Calculations on antipolar orthorhombic Pbca ZrO<sub>2</sub> with 1.56% uncompensated O vacancies on the O sites (sharing the in-plane lattice of the polar phase's (111) film at 0% biaxial strain, in the orientation where its own energy is lowest, Zr<sub>32</sub>O<sub>63</sub> computational cell) with r2SCAN+rVV10 yield a Zr effective coordination number of 6.7, a d<sub>mean</sub>(Zr), bond length of 2.150 Å, an O effective coordination number of 3.4 and a d<sub>mean</sub>(O), bond length of 2.148 Å.